Computed values

## tungsten (W) [#229], step edge parallel to [01̄1] (vicinal tilt toward (100)) between (211) terraces, obtained from the unreconstructed stepped (411) surface with single-layer steps and 4.6 Å terraces
LDA on rescaled PBEsol geometries results
remark: the same calculation in r2SCAN+rVV10 missed its lab check; depends on the convention for the terraces' area, here their perpendicular projection
ledge formation energy per edge repeat unit: 594 meV
ledge energy per unit length: 133.7 meV/Å

## Ti [P63/mmc], open step along [1-100] on the (0001) surface, unreconstructed, one layer high, from the vicinal (11-27) surface with terraces 5.1 Å wide, mean of two alternating steps
RPBE on rescaled PBEsol geometries results
remark: the same calculation in r2SCAN+rVV10 missed its lab check
ledge formation energy per edge repeat unit: 494 meV
ledge energy per unit length: 96.2 meV/Å

## iridium (Ir) [#225], step running along the [001] direction on the (110) facet, obtained from the unreconstructed stepped (320) surface with single-layer steps and 6.8 Å terraces
RPBE on rescaled PBEsol geometries results
remark: the same calculation in r2SCAN+rVV10 missed its lab check
ledge formation energy per edge repeat unit: 263 meV
ledge energy per unit length: 67.8 meV/Å

## rhodium metal (Rh) [#225], step running along the [001] direction on the (110) facet, obtained from the unreconstructed stepped (650) surface with single-layer steps and 14.7 Å terraces
PBEsol results
remark: the same calculation in r2SCAN+rVV10 missed its lab check; not converged with the slab's thickness or the k-mesh
ledge formation energy per edge repeat unit: 288 meV
ledge energy per unit length: 76.4 meV/Å

## cobalt (Co) [#225], step running along the [011] direction on the (100) facet, obtained from the unreconstructed stepped (3 1̄ 1) surface with single-layer steps and 3.7 Å terraces
LDA on rescaled PBEsol geometries results
remark: the same calculation in r2SCAN+rVV10 missed its lab check
ledge formation energy per edge repeat unit: 196 meV
ledge energy per unit length: 81.0 meV/Å